Computed values

Formula, Symmetry, System, Theory, Remark, Isotropic ²⁹Si hyperfine coupling a [MHz], Axial ²⁹Si hyperfine coupling b (A∥ = a + 2b) [MHz]
zircon (ZrSiO₄), -, "P_Si defect, charge 0, spin 1/2, about Cs symmetry, nucleus: Si with 4 O at 1.61 to 1.63 Å, 3.67 Å from the atom with the most spin, mean of 2 alike", r2SCAN on HSE06 geometries, this charge is never the stable one; the isotropic part lacks core polarization, -0.65, -0.57
4H-SiC, "P6₃mc, no. 186", "Oᵢ-Sc_Si, 4H polytype, charge 0, spin 1/2, on the quasi-cubic site of Si, about Cs symmetry, nucleus: Si with 4 C at 1.84 to 1.93 Å, 4.8 Å from the atom with the most spin", PBEsol on HSE06 geometries, the isotropic part lacks core polarization, -8.77, -2.06
diamond cubic Si, Fd-3m, "Sn on Si's site next to interstitial Cr, charge +1, spin 5/2, about C2v symmetry, nucleus: Si with 4 Si at 2.32 to 2.36 Å, 4.83 Å from the atom with the most spin, mean of 2 alike", HSE06, the isotropic part lacks core polarization, -3.80, -0.26
monoclinic ZrO₂, "P2₁/c, no. 14", "Si_Zr-Ca_Zr, charge -1, spin 1/2, about C1 symmetry, nucleus: Si with 4 O at 1.62 to 1.69 Å, part of the defect, 3.0 Å from the atom with the most spin", HSE06, this charge is never the stable one; the isotropic part lacks core polarization, 11.9, -0.40
beta-Si₃N₄, "P6₃/m, no. 176", "Hf_Si-C_Si, charge -3, spin 1/2, about C1 symmetry, nucleus: Si with 4 N at 1.70 to 1.74 Å, 2.6 Å from the atom with the most spin", PBEsol on HSE06 geometries, the isotropic part lacks core polarization, -93.0, -3.41
zircon-type HfSiO₄, -, "Y_Hf-Si_Hf, charge 0, spin 1/2, about Cs symmetry, nucleus: Si with 5 O at 1.72 to 1.83 Å and 1 Si at 2.51 Å, part of the defect, 2.72 Å from the atom with the most spin", PBEsol on HSE06 geometries, "a lower, rearranged state exists; the isotropic part lacks core polarization", 1.52, -0.28
α-quartz SiO₂, "P3₂21, no. 154", "Re_Si defect, charge +1, spin 1, about C2 symmetry, nucleus: Si with 4 O at 1.60 to 1.66 Å, 3.21 Å from the atom with the most spin, mean of 2 alike", DD-PBE0 on HSE06 geometries, the isotropic part lacks core polarization, -9.35, -1.19
w-AlN, -, "Si_Al-O_N, charge -1, spin 1/2, about Cs symmetry, nucleus: Si with 3 N at 1.83 to 1.96 Å, part of the defect and with the most spin", DD-PBE0 on HSE06 geometries, the isotropic part lacks core polarization, 134, -26.1
β-Ga₂O₃, "C2/m, no. 12", "Si_Ga-Be_Ga, charge +1, spin 1/2, on the Ga site with 4 O at a mean 1.84 Å and the Ga site with 4 O at a mean 1.84 Å, about Cs symmetry, nucleus: Si with 4 O at 1.64 to 1.65 Å, part of the defect, 3.22 Å from the atom with the most spin", PBEsol on HSE06 geometries, the isotropic part lacks core polarization, 0.84, -0.36
HfO2, Pca21, "Si on Hf's site next to a vacancy of O, charge +1, spin 1/2, on the O site with 4 Hf at a mean 2.18 Å, about C1 symmetry, nucleus: Si with 5 O at 1.74 to 1.86 Å, part of the defect, 3.77 Å from the atom with the most spin", PBEsol on HSE06 geometries, the electron may be partly the host's own; the isotropic part lacks core polarization, -7.87, -0.36